Computed values

## Nb₅Al₃ [Cmmm, orthorhombic]
r2SCAN results
remark: without LO-TO splitting
highest optical phonon frequency at Γ: 334 1/cm

## Ca₂La₄CoNi₃ [Cm, monoclinic], (001) biaxial strain, ε = +2%
PET-OMat-S (machine-learned potential) results
remark: without LO-TO splitting
highest optical phonon frequency at Γ: 153 1/cm